RbAgAc₂F₈ (rubidium silver actinium fluoride) in Pmmm; DFT (r2SCAN); average Bader volume of Rb: 23.5 Å^3; average Bader volume of Ag: 21.1 Å^3; average Bader volume of Ac: 21.5 Å^3; average Bader volume of F: 15.7 Å^3
Sc-Sn compound Sc₂Sn in P6₃/mmc; DFT (r2SCAN); average Bader volume of Sc: 14.5 Å^3; average Bader volume of Sn: 39.1 Å^3
Ti-Cr-Co compound TiCrCo in Amm2; DFT (r2SCAN); average Bader volume of Ti: 10.4 Å^3; average Bader volume of Cr: 13.5 Å^3; average Bader volume of Co: 14.7 Å^3
Ba-Pt compound Ba₃Pt₂ in P3̄m1; DFT (r2SCAN); average Bader volume of Ba: 29.5 Å^3; average Bader volume of Pt: 39.9 Å^3
Y-Ir-Sn compound YIr₂Sn₂ in P4/nmm; DFT (r2SCAN); average Bader volume of Y: 16.6 Å^3; average Bader volume of Ir: 25.4 Å^3; average Bader volume of Sn: 18.8 Å^3
La-Pd-Au compound La₄Pd₁₂Au in Im3̄m; DFT (r2SCAN); average Bader volume of La: 19.6 Å^3; average Bader volume of Pd: 18.8 Å^3; average Bader volume of Au: 21.0 Å^3
La₂TiS₅ (lanthanum titanium sulfide) in Pnma; DFT (r2SCAN); average Bader volume of La: 19.7 Å^3; average Bader volume of Ti: 9.4 Å^3; average Bader volume of S: 24.1 Å^3
Li₃AuI₄ (lithium gold iodide) in Pmn2₁; r²SCAN+rVV10; average Bader volume of Li: 4.1 Å^3; average Bader volume of Au: 29.7 Å^3; average Bader volume of I: 53.3 Å^3